DFT results

* In<sub>2</sub>O<sub>3</sub>(001) (bixbyite, Ia-3) with an amorphous Al<sub>2</sub>O<sub>3</sub> overlayer, Al atom (bonded to 4 O at 1.72 to 1.90 Å and 1 Cl at 2.43 Å; bonded to the added Cl; 0.8 Å into the amorphous Al2O3 from the interface) at an O vacancy with added Cl (charge +1; 2.1 Å into the amorphous Al2O3 from the interface) in a stack: HSE06 ΔSCF (remark: atoms' shifts narrowly missed their lab check; one small model of the interface; includes a wider rearrangement of the stack; the frozen core made Al's shifts 12% off in test molecules) core-level Al 2p binding-energy shift (relative to the same atom without the defect) 0.55 eV
* B3 AlAs, C<sub>As</sub>-H<sub>i</sub>, charge 0, atom: Al with 1 C at 2.02 Å and 3 As at 2.48 to 2.53 Å, 2.0 Å from the defect: PBEsol ΔSCF on r²SCAN geometries (remark: such values missed their lab check, which had only other elements; one k-point can split like atoms by about 0.3 eV) core-level Al 2p binding-energy shift (relative to the perfect crystal) -0.06 eV
* amorphous Al2O3 on amorphous InGaZnO4, Al atom (bonded to 3 O at 1.73 to 1.74 Å and 1 Cl at 2.18 Å; bonded to the added Cl; 3.9 Å into the amorphous Al2O3 from the interface) at an O vacancy with added Cl (charge +1; 2.1 Å into the amorphous Al2O3 from the interface) in a stack: PBEsol ΔSCF on HSE06 geometries (remark: atoms' shifts narrowly missed their lab check; one small model of the interface; includes a wider rearrangement of the stack; the frozen core made Al's shifts 12% off in test molecules) core-level Al 2p binding-energy shift (relative to the same atom without the defect) 0.69 eV, initial-state part of the Al 2p shift (relative to the same atom without the defect) 0.79 eV, final-state (screening) part of the Al 2p shift (relative to the same atom without the defect) -0.10 eV
* Al2O3 on 4H-SiC(0001), Al atom (bonded to 5 O at 1.88 to 2.05 Å; 4.1 Å from the defect's centre; 2.1 Å into the amorphous Al2O3 from the interface at the Si face (0001) of 4H-SiC) at interstitial H (charge +1; 4.0 Å into the amorphous Al2O3 from the interface at the Si face (0001) of 4H-SiC) in a stack: r²SCAN ΔSCF on HSE06 geometries (remark: atoms' shifts narrowly missed their lab check; one small model of the interface; the frozen core made Al's shifts 12% off in test molecules) core-level Al 2p binding-energy shift (relative to the mean line inside the amorphous Al2O3 without the defect) 0.87 eV
* amorphous Al<sub>2</sub>O<sub>3</sub> with an amorphous HfO<sub>2</sub> overlayer, Al atom (bonded to 5 O at 1.78 to 1.98 Å; 6.4 Å from the defect's centre; 2.1 Å into the amorphous Al2O3 from the interface) at interstitial H (charge -1; 2.3 Å into the amorphous HfO2 from the interface) in a stack: HSE06 ΔSCF (remark: atoms' shifts narrowly missed their lab check; one small model of the interface; the frozen core made Al's shifts 12% off in test molecules) core-level Al 2p binding-energy shift (relative to the same atom without the defect) -0.12 eV
* wurtzite AlN, O<sub>N</sub>-Sc<sub>Al</sub>, charge -1, atom: Al with 1 O at 1.77 Å and 3 N at 1.87 to 1.91 Å, 1.8 Å from the defect: PBEsol ΔSCF on r²SCAN geometries (remark: such values missed their lab check, which had only other elements) core-level Al 2p binding-energy shift (relative to the perfect crystal) -0.23 eV
* amorphous Al<sub>2</sub>O<sub>3</sub> film with TaN(001) top and bottom electrodes, Al atom (bonded to 3 O at 1.74 to 2.04 Å and 1 N at 1.89 Å; 2.0 Å into the amorphous Al2O3 from the electrode's outer plane) in a stack: PBEsol ΔSCF on r²SCAN geometries (remark: atoms' shifts narrowly missed their lab check; one small model of the interface; the stack has a lower, rebuilt form; the shift's zero is unsure by a few tenths of an eV; the frozen core made Al's shifts 12% off in test molecules) core-level Al 2p binding-energy shift (relative to the mean line 3 to 5.5 Å from the metal in the amorphous Al2O3) -0.71 eV, initial-state part of the Al 2p shift (relative to the mean line 3 to 5.5 Å from the metal in the amorphous Al2O3) -0.13 eV, final-state (screening) part of the Al 2p shift (relative to the mean line 3 to 5.5 Å from the metal in the amorphous Al2O3) -0.58 eV
* non-crystalline Al<sub>2</sub>O<sub>3</sub> on top of a single MoS<sub>2</sub> monolayer, Al atom (bonded to 3 O at 1.68 to 1.92 Å and 1 F at 1.77 Å; bonded to the added F; 2.5 Å into the amorphous Al2O3 from the interface) at an O dangling bond (backed by two Al) with F in place of the O (charge 0; 2.0 Å into the amorphous Al2O3 from the interface) in a stack: HSE06 ΔSCF on HSE06+D3(BJ) geometries (remark: atoms' shifts narrowly missed their lab check; one small model of the interface; the frozen core made Al's shifts 12% off in test molecules) core-level Al 2p binding-energy shift (relative to the mean line inside the amorphous Al2O3 without the defect) 0.40 eV
* GaN(0001) with an overlayer of Al<sub>2</sub>O<sub>3</sub>, Al atom (bonded to 4 O at 1.73 to 1.83 Å; 2.3 Å from the defect's centre; 2.1 Å into the amorphous Al2O3 from the interface at the Ga face (0001) of GaN) at an O vacancy with added 2 H (charge +4; 1.7 Å into the amorphous Al2O3 from the interface at the Ga face (0001) of GaN) in a stack: PBEsol ΔSCF on HSE06 geometries (remark: atoms' shifts narrowly missed their lab check; one small model of the interface; the glass has partly ordered; includes a wider rearrangement of the stack; the passivant doesn't stay bonded at the defect; the frozen core made Al's shifts 12% off in test molecules) core-level Al 2p binding-energy shift (relative to the mean line inside the amorphous Al2O3 without the defect) 1.71 eV, initial-state part of the Al 2p shift (relative to the mean line inside the amorphous Al2O3 without the defect) 1.79 eV, final-state (screening) part of the Al 2p shift (relative to the mean line inside the amorphous Al2O3 without the defect) -0.08 eV
* HfSiO<sub>4</sub> [I4<sub>1</sub>/amd], Al<sub>Si</sub>-H<sub>i</sub>, charge 0, atom: Al with 4 O at 1.70 to 1.80 Å, part of the defect: HSE06 ΔSCF on r²SCAN geometries (remark: such values missed their lab check, which had only other elements) core-level Al 2p binding-energy shift (relative to Al on Si's site at charge -1) 0.87 eV
* rhombohedral LaAlO<sub>3</sub> [R-3c], N<sub>O</sub>-V<sub>O</sub>, charge -1, atom: Al with 1 N at 1.89 Å and 4 O at 1.89 to 1.92 Å, 1.9 Å from the defect: HSE06 ΔSCF on r²SCAN geometries (remark: such values missed their lab check, which had only other elements) core-level Al 2p binding-energy shift (relative to the perfect crystal) -0.95 eV
* monoclinic HfO<sub>2</sub>(001) film with Ti<sub>3</sub>AlC(001) top and bottom electrodes, Al atom (bonded to 8 Ti at 2.65 to 2.81 Å and 1 Y at 3.41 Å; bonded to the added Y; 0.3 Å into the electrode from the electrode's outer plane) at Y on Hf's site (2.9 Å into the monoclinic HfO2(001) from the electrode's outer plane) in a stack: LAK ΔSCF on r²SCAN geometries (remark: atoms' shifts narrowly missed their lab check; one small model of the interface; the stack's own moments are left out; the frozen core made Al's shifts 12% off in test molecules) core-level Al 2p binding-energy shift (relative to the mean line inside the electrode without the defect) -0.63 eV
* Al2O3 on As-terminated In0.5Ga0.5As(001), Al atom (bonded to 5 O at 1.78 to 1.98 Å; bonded to the added O; 1.6 Å into the amorphous Al2O3 from the interface) at an As dangling bond (backed by one Al, one Ga and one In) with added OH (charge 0; 0.6 Å into the In0.5Ga0.5As from the interface) in a stack: HSE06 ΔSCF (remark: atoms' shifts narrowly missed their lab check; one small model of the interface; the alloy is an ordered stand-in; the frozen core made Al's shifts 12% off in test molecules) core-level Al 2p binding-energy shift (relative to the mean line inside the amorphous Al2O3 without the defect) 0.12 eV
* amorphous Al2O3 on amorphous InGa3Zn2O8, Al atom (bonded to 4 O at 1.73 to 1.80 Å; 3.3 Å from the defect's centre; 2.2 Å into the amorphous Al2O3 from the interface) at an O vacancy (charge 0; 1.2 Å into the amorphous Al2O3 from the interface) in a stack: HSE06 ΔSCF (remark: atoms' shifts narrowly missed their lab check; one small model of the interface; includes a wider rearrangement of the stack; atoms move off their sites; the frozen core made Al's shifts 12% off in test molecules) core-level Al 2p binding-energy shift (relative to the mean line inside the amorphous Al2O3 without the defect) -0.32 eV
* amorphous Al<sub>2</sub>O<sub>3</sub> film on a β-Ga<sub>2</sub>O<sub>3</sub>(-201) substrate, Al atom (bonded to 3 O at 1.79 to 1.93 Å; 1.7 Å from the defect's centre; 2.5 Å into the amorphous Al2O3 from the interface) at an O vacancy (charge 0; 1.9 Å into the amorphous Al2O3 from the interface) in a stack: PBEsol ΔSCF on HSE06 geometries (remark: atoms' shifts narrowly missed their lab check; one small model of the interface; the glass has partly ordered; the frozen core made Al's shifts 12% off in test molecules) core-level Al 2p binding-energy shift (relative to the mean line inside the amorphous Al2O3 without the defect) -0.62 eV, initial-state part of the Al 2p shift (relative to the mean line inside the amorphous Al2O3 without the defect) 0.15 eV, final-state (screening) part of the Al 2p shift (relative to the mean line inside the amorphous Al2O3 without the defect) -0.77 eV
* rutile TiO2 [P42/mnm], Al on Ti's site next to Ga on Ti's site, charge -2, atom: Al with 6 O at 1.89 to 1.95 Å, part of the defect: r²SCAN ΔSCF (remark: such values missed their lab check, which had only other elements) core-level Al 2p binding-energy shift (relative to Al on Ti's site at charge -1) -0.05 eV, initial-state part of the Al 2p shift (relative to Al on Ti's site at charge -1) -0.06 eV, final-state (screening) part of the Al 2p shift (relative to Al on Ti's site at charge -1) 0.01 eV